Computed values

2H-BaNiO3 (space group P63/mmc)
functional: DFT-PBEsol
G_Hill: 20.71 GPa
VRH Young's modulus: 58.01 GPa
elastic constant C11: 169.1 GPa
elastic constant C12: 66.03 GPa
elastic constant C13: 38.79 GPa
elastic constant C33: 254.3 GPa

Sb6Se4Te5 (space group C2/m)
functional: MACE-MPA-0+D3(BJ) (machine-learned potential)
G_Hill: 15.14 GPa
VRH Young's modulus: 39.30 GPa
Hill-averaged Poisson ratio: 0.298

RbCdBiCl6 (space group P312)
functional: PET-OMAD-S (machine-learned potential)
G_Hill: 4.68 GPa
VRH Young's modulus: 12.55 GPa
elastic constant C11: 27.15 GPa
elastic constant C12: 16.86 GPa
elastic constant C13: 9.89 GPa
elastic constant C33: 11.09 GPa

Cd2HgZn3Se6 (space group P3m1, no. 156)
functional: DFT-PBEsol
G_Hill: 19.07 GPa
VRH Young's modulus: 51.41 GPa
elastic constant C11: 80.05 GPa
elastic constant C12: 43.86 GPa
elastic constant C13: 38.87 GPa

Pd8Ag (space group I4/mmm, no. 139)
functional: PET-OMAD-S (machine-learned potential)
G_Hill: 39.16 GPa
VRH Young's modulus: 109.8 GPa
elastic constant C11: 258.4 GPa
elastic constant C12: 126.7 GPa
elastic constant C13: 174.6 GPa
elastic constant C33: 209.4 GPa

SnGe5Se3TeS2 (space group Cm, no. 8)
functional: PET-OMat-S (machine-learned potential)
G_Hill: 16.83 GPa
VRH Young's modulus: 42.84 GPa
highest phonon frequency at q = 0 for the cell used in the calculation: 237.5 cm^-1
enthalpy of mixing ΔH_mix from the Cm end members SnGe5Se3Te3 and SnGe5Se3S3: 1.660 meV per atom
Hill-averaged Poisson ratio: 0.273
speed of sound (longitudinal, polycrystalline): 3.253 km s⁻¹

AgCdGaTe3 (space group Cm, no. 8)
functional: MACE-MPA-0+D3(BJ) (machine-learned potential)
G_Hill: 11.88 GPa
VRH Young's modulus: 32.59 GPa
Hill-averaged Poisson ratio: 0.371
speed of sound (longitudinal, polycrystalline): 3.151 km s⁻¹
transverse acoustic velocity v_T in polycrystalline form: 1.427 km s⁻¹
Θ_D (elastic): 151.0 K

CsRbLiSb (space group P2_1/m, no. 11)
functional: PET-MAD-S 1.6+D3(BJ) (machine-learned potential)
G_Hill: 7.25 GPa
VRH Young's modulus: 18.54 GPa
highest phonon frequency at q = 0 for the cell used in the calculation: 466.5 cm^-1
enthalpy of mixing ΔH_mix from the Cmcm end members Cs2LiSb and Rb2LiSb: -4.851 meV per atom
Hill-averaged Poisson ratio: 0.279
speed of sound (longitudinal, polycrystalline): 2.557 km s⁻¹

Mg2HfZn3 (space group P4/mmm, no. 123)
functional: PET-OMAD-S (machine-learned potential)
G_Hill: 39.49 GPa
VRH Young's modulus: 99.68 GPa
elastic constant C11: 100.2 GPa
elastic constant C12: 60.10 GPa
elastic constant C13: 54.56 GPa
elastic constant C33: 91.29 GPa

La2YLuO6 (space group P2_1/c, no. 14)
functional: SevenNet-0 (machine-learned potential)
G_Hill: 58.08 GPa
VRH Young's modulus: 152.3 GPa
Hill-averaged Poisson ratio: 0.311

Ba2AgSbO6 (space group I4/m)
functional: DFT-PBEsol
G_Hill: 38.59 GPa
VRH Young's modulus: 103.7 GPa
elastic constant C11: 206.6 GPa
elastic constant C12: 88.48 GPa
elastic constant C13: 81.98 GPa

ZrTiVN3 (space group P3m1, no. 156)
functional: PET-OMAD-S (machine-learned potential)
G_Hill: 130.1 GPa
VRH Young's modulus: 334.9 GPa
elastic constant C11: 415.7 GPa
elastic constant C12: 149.3 GPa
elastic constant C13: 215.5 GPa
elastic constant C33: 373.2 GPa

Rb8Na4BiAs3 (space group Imm2, no. 44)
functional: MACE-MPA-0 (machine-learned potential)
G_Hill: 6.35 GPa
VRH Young's modulus: 15.64 GPa
highest phonon frequency at q = 0 for the cell used in the calculation: 147.2 cm^-1
enthalpy of mixing ΔH_mix from the P63/mmc end members Rb2NaBi and Rb2NaAs: 8.308 meV per atom
Hill-averaged Poisson ratio: 0.233
speed of sound (longitudinal, polycrystalline): 2.402 km s⁻¹

BaSrGa4Te8 (space group C222, no. 21)
functional: MACE-MPA-0 (machine-learned potential)
G_Hill: 14.31 GPa
VRH Young's modulus: 35.32 GPa
highest phonon frequency at q = 0 for the cell used in the calculation: 212.9 cm^-1
enthalpy of mixing ΔH_mix from the Cccm end members SrGa2Te4 and BaGa2Te4: 1.298 meV per atom
Hill-averaged Poisson ratio: 0.234
speed of sound (longitudinal, polycrystalline): 2.848 km s⁻¹

ZrPt4Hg2Au2 (space group Imm2, no. 44)
functional: MACE-MPA-0 (machine-learned potential)
G_Hill: 33.47 GPa
VRH Young's modulus: 94.10 GPa
highest phonon frequency at q = 0 for the cell used in the calculation: 167.6 cm^-1
Hill-averaged Poisson ratio: 0.406
speed of sound (longitudinal, polycrystalline): 3.481 km s⁻¹
transverse acoustic velocity v_T in polycrystalline form: 1.386 km s⁻¹

BaMo2F8 (space group Immm, no. 71)
functional: SevenNet-l3i5 (machine-learned potential)
remark: not the ground state
G_Hill: 18.27 GPa
VRH Young's modulus: 47.67 GPa
Hill-averaged Poisson ratio: 0.305
speed of sound (longitudinal, polycrystalline): 3.799 km s⁻¹
transverse acoustic velocity v_T in polycrystalline form: 2.014 km s⁻¹
Θ_D (elastic): 265.2 K

TiTe4 (space group P4/mcc, no. 124)
functional: PET-OMat-S (machine-learned potential)
G_Hill: 20.57 GPa
VRH Young's modulus: 50.20 GPa
elastic constant C11: 75.82 GPa
elastic constant C12: 8.47 GPa
elastic constant C13: 13.31 GPa
elastic constant C33: 50.49 GPa

Hf2TiO6 (space group P4_2/mnm, no. 136)
functional: MACE-MPA-0 (machine-learned potential)
G_Hill: 99.32 GPa
VRH Young's modulus: 256.7 GPa
elastic constant C11: 256.5 GPa
elastic constant C12: 173.9 GPa
elastic constant C13: 144.9 GPa
elastic constant C33: 450.1 GPa

Ta3Nb3Co4Cu2 (space group I4/mmm, no. 139)
functional: MACE-MPA-0 (machine-learned potential)
G_Hill: 50.50 GPa
VRH Young's modulus: 138.2 GPa
highest phonon frequency at q = 0 for the cell used in the calculation: 200.5 cm^-1
enthalpy of mixing ΔH_mix from the P4/mmm end members Ta3Co2Cu and Nb3Co2Cu: -5.022 meV per atom
Hill-averaged Poisson ratio: 0.369
speed of sound (longitudinal, polycrystalline): 4.631 km s⁻¹

Mn5Fe (space group P-6m2, no. 187)
functional: MEAM (force field)
G_Hill: 22.80 GPa
VRH Young's modulus: 64.76 GPa
highest phonon frequency at q = 0 for the cell used in the calculation: 237.4 cm^-1
ΔE_mix vs. P6/mmm Fe and P6/mmm Mn: 0.218 meV per atom
Hill-averaged Poisson ratio: 0.420
speed of sound (longitudinal, polycrystalline): 4.755 km s⁻¹

sodium yttrium chloride (space group R-3, no. 148)
functional: DFT-r2SCAN
G_Hill: 10.63 GPa
VRH Young's modulus: 27.72 GPa
elastic constant C11: 32.91 GPa
elastic constant C12: 14.62 GPa
elastic constant C13: 19.45 GPa
elastic constant C33: 42.03 GPa

PbCd3Se4 (space group I-42m, no. 121)
functional: MACE-MPA-0 (machine-learned potential)
G_Hill: 5.62 GPa
VRH Young's modulus: 15.98 GPa
elastic constant C11: 41.96 GPa
elastic constant C12: 31.17 GPa
elastic constant C13: 30.70 GPa
elastic constant C33: 38.97 GPa

NiIn2 (space group Fm-3m, no. 225)
functional: SevenNet-l3i5 (machine-learned potential)
G_Hill: 22.14 GPa
VRH Young's modulus: 60.58 GPa
elastic constant C11: 114.2 GPa
elastic constant C12: 57.85 GPa
elastic constant C44: 18.82 GPa
Hill-averaged Poisson ratio: 0.368

Ti4NbMoSi2 (space group Pm)
functional: PET-MAD-S 1.6 (machine-learned potential)
G_Hill: 75.54 GPa
VRH Young's modulus: 192.8 GPa
highest phonon frequency at q = 0 for the cell used in the calculation: 315.4 cm^-1
enthalpy of mixing ΔH_mix from the P-4m2 end members Nb5MoSi2 and Ti5MoSi2: -18.54 meV per atom
Hill-averaged Poisson ratio: 0.276
speed of sound (longitudinal, polycrystalline): 6.417 km s⁻¹